Simulation summary

PET-OMat-S (machine-learned potential) run on HfNiGe2Si2 [F222], at 3 GPa finished: volume = 15.2 Å³/atom
PET-OMat-S (machine-learned potential) run on TiTa3Co8 [P-4m2], -3% biaxial strain in the (001) plane finished: volume = 12.1 Å³/atom